First-principles data

formula  symmetry  theory  shear modulus [GPa]  Young's modulus [GPa]
Mg2IrGa  P63/mmc  r²SCAN  44  115
G-phase Sc6Co16Si7  -  r²SCAN  96  241
GaZrSe  P4/nmm  r2SCAN+rVV10  50  131
ZrPd6Au  P4/mmm  r²SCAN  55  149
ReAs4  P-1  r²SCAN  81  199
Rb7NbAs4  Pmn21  r2SCAN+rVV10  6  17
YRh3  P63/mmc  r²SCAN  69  185
Sc3Mg3Pd2  P-62m  r²SCAN  21  59
Ru16AlSi15  Fm-3m  r²SCAN  108  287
ordered CdSe0.8S0.2  R3m  r2SCAN+rVV10  15  41
MgTi3N4  Pm-3m  r²SCAN  207  495
Dy5S4  R-3m  r²SCAN  39  103
CuCoS2  R3m  r2SCAN+rVV10  58  152
O3-KCrS2  -  r2SCAN+rVV10  41  101
Cd11Zn4IrTe16  I-42m  r2SCAN+rVV10  16  43
Ce2Ga3Sn3  Pmmm  r²SCAN  37  92
Ti3Cu2O  P4132  r²SCAN  91  229
C6H8N4  Pna21  r²SCAN  6  17
Y2ZnGa3  P3m1  r²SCAN  51  125
SrGeO3  P-1  r²SCAN  34  88
Hf3GaN  Cmcm  r²SCAN  105  261
ordered AlSb0.25As0.75  P-43m  r2SCAN+rVV10  41  102
ZnB2C8N8  P-3m1  r2SCAN+rVV10  8  22
Ruddlesden–Popper Sr3Ti2O7  I4/mmm  r2SCAN+U  93  232